## InSn2Br5 (I4/mcm), ion: Br, by: vacancy, directions: 1
r2SCAN+rVV10 (on a learned potential's structures, which DFT didn't relax again where its forces were small, with any size correction from that potential's own relaxations) results
remark: here with no correction for the supercell's size
Br vacancy migration barrier along the lowest-energy path: 0.411 eV